First-principles data

vdW-DF2 gives dicobalt hexacarbonyl tert-butylacetylene adsorbed on Ir(111), with a quarter layer of O in fcc hollows (2×2) (non-dissociative adsorption, θ = 0.98 nm⁻²) (remark: not checked against measurements; at best metastable, as a reacted form is lower in r2SCAN+rVV10) an adsorbate binding energy Eb (more negative = stronger binding) of -0.54 eV.
HSE06 on r2SCAN geometries gives a Ga atom (bonded to 4 O at 1.82 to 1.88 Å) (the higher in coupling of 2 such) in amorphous Ga-Zn oxide (Ga:Zn = 5:1) (defect-free, quenched sample 1) (remark: such values missed their lab check; a learned potential made the glass) a quadrupole interaction constant C_Q of the ⁷¹Ga nucleus of 17.0 MHz.
r2SCAN+rVV10//rev-vdW-DF2 gives adsorbed CH3CH(CH3)NH2 on Ni–Si-terminated NiSi(010) (lattice constants ordered b < a < c) (remark: the same calculation in rev-vdW-DF2 missed its lab check on binding energies) a Gibbs adsorption energy within the harmonic approximation at 200 °C and 10 Pa of -0.45 eV, a Gibbs adsorption energy within the harmonic approximation at 300 °C and 10 Pa of -0.19 eV and a Gibbs adsorption energy within the harmonic approximation at 400 °C and 10 Pa of 0.07 eV.
rev-vdW-DF2 gives AlH2(CH3) adsorbed on Al-terminated θ-CuAl2(001) (remark: this method missed its lab check) an adsorption energy ΔE_ads (exothermic negative) of -1.89 eV and an E_f [reference phases: Al(s), CH4(g), H2(g)] of -0.30 eV.